DD-r2SCAN predicts that Zn on Si's site next to interstitial C in diamond cubic Si (Fd-3m) (net spin 0 μB at charge 0 and 1 μB at charge -1, in a metastable form at charge 0) (remark: the same atoms are lower as another defect; such barriers missed their lab check, and real ones can be far lower) has an Eb,n (classical, CC diagram, q = 0 before capture) of 1.67 eV, a ΔEb for e⁻ capture (Marcus), initial charge state 0 of 1.29 eV and a Marcus barrier for hole capture in charge state -1 of 0.78 eV. PBEsol on HSE06 geometries gives In on Hf's site next to interstitial H in monoclinic HfO2 (P21/c) (charge +1, spin 1/2, about C1 symmetry, nucleus: In with 6 O at 2.07 to 2.33 Å, part of the defect, 2.51 Å from the atom with the most spin) a CQ(¹¹⁵In) of 135 MHz and a net unpaired spin inside the atomic Voronoi polyhedron of 0.003 electrons. LAK ΔSCF on r2SCAN geometries gives an In atom (neighbours O at 2.02, 2.08, 2.14 and 2.27 Å; nearest metal In at 3.11 Å; 3.53 Å from the defect) at an O vacancy (charge +2; the missing O was bonded to 2 In and 2 Zn; nearest metals In at 2.0 Å, In at 2.2 Å, Zn at 2.6 Å, Zn at 2.9 Å and Zn at 3.1 Å) in amorphous In-Ga-Zn oxide (In:Ga:Zn = 3:1:1) (remark: not checked against measurements; a learned potential made the glass; includes a lasting rearrangement of the glass; without the cell's charged background, about 0.2 eV higher per unit of positive charge) a core-electron binding energy shift ΔCEBE of In 3d from the In mean in the defect-free film of 0.97 eV. r2SCAN+rVV10 gives Fe_5 on TiN(111):F, with F in all sites of the next N layer (remark: an idealized termination; this method missed its lab check; reactions weren't searched for, so a lower one may exist) an energy of the surface-bond-breaking configuration relative to the lowest-energy intact configuration of -1.86 eV.